Calculated properties

monoclinic HfO<sub>2</sub>, barium replacing hafnium next to a fluorine interstitial (Ba<sub>Hf</sub>–F<sub>i</sub>) by r²SCAN (remark: Ba_Hf–F_i can rearrange into a lower defect; the host may rearrange around Ba_Hf(0); the host may rearrange around F_i(0); F_i can rearrange into a lower defect) => binding energy of the complex for Ba<sub>Hf</sub>[0] + F<sub>i</sub>[0] -> (Ba<sub>Hf</sub>-F<sub>i</sub>)[0] (positive means attraction) 1.51 eV
TiS [P-6m2], dilute Sb solute by r²SCAN (remark: it replaces S; with a chemical potential of -2.97 eV for the replaced atom) => solution enthalpy referenced to the pure solute element 0.82 eV
YPdPt<sub>2</sub>(100) slab [#123], outermost layer half a layer of PdPt, subsurface YPt by r²SCAN => direction-averaged surface stress (tensile positive) 0.6 N/m
double perovskite Cs<sub>2</sub>NaErCl<sub>6</sub>, erbium antisite on the sodium site (Er<sub>Na</sub>) by HSE06 (remark: 4f levels left out) => charge-state transition level (2+/+) referenced to the VBM 5.05 eV, charge-state transition level (2+/+) under the CBM 1.66 eV, charge-state transition level (+/0) referenced to the VBM 5.92 eV, charge-state transition level (+/0) under the CBM 0.80 eV, charge-state transition level (0/-) referenced to the VBM 6.45 eV, charge-state transition level (0/-) under the CBM 0.26 eV